Calculated properties

W (space group Fd-3m), +1.5% biaxial strain in the (001) plane by GFN1-xTB (tight binding) → strain energy 4.518 meV per atom, mean in-plane normal stress in the tension-positive convention 2.224 GPa
H6InGaN2F6 (space group Cm), +2% biaxial strain in the (001) plane by PET-OMat-S+D3(BJ) (machine-learned potential) → strain energy 1.384 meV per atom, mean in-plane normal stress in the tension-positive convention 1.053 GPa
NbGe2 (space group I4/mmm), +1.5% biaxial strain in the (001) plane, other dimensions held by MACE-MPA-0 (machine-learned potential) → strain energy 7.845 meV per atom, mean in-plane normal stress in the tension-positive convention 5.003 GPa
Hf2V3Rh (space group R-3m), +0.5% biaxial strain in the (0001) plane by PET-OMAD-S (machine-learned potential) → strain energy 0.533 meV per atom, mean in-plane normal stress in the tension-positive convention 1.060 GPa
C4H10Cl2N10Zn (space group C2/c), +2.4% biaxial strain in the (001) plane by PET-MAD-S 1.6+D3(BJ) (machine-learned potential) → strain energy 0.861 meV per atom, mean in-plane normal stress in the tension-positive convention 0.499 GPa
γ-TiCu (space group P4/nmm), +2.25% shear strain between [110] and [001] by EAM (force field) → strain energy 1.692 meV per atom, tangential stress 1.649 GPa
Hf2ZrVMn2Si4 (space group Cm), +2.4% uniaxial strain along [010] by PET-OMAD-S (machine-learned potential) → strain energy 4.452 meV per atom, uniaxial normal stress (compression negative) 4.068 GPa
Ba2BiTaO6 (space group C2/m), -3% biaxial strain in the (010) plane by HSE06 hybrid DFT (remark: doubtful: two programs disagree under PBEsol) → strain energy 24.89 meV per atom